formula	functional	remark	exchange activation energy [eV]	relaxation volume V_rel of the solute atom [Å³]	solute diffusion activation energy [eV]	solute diffusion coefficient as log₁₀ D (D in cm²/s)
Sb in the Ag matrix at −1.5 GPa and a temperature of 410 °C	VASP (PBE)	positive pressure is hydrostatic tension	0.476	7.69	1.37	-12.05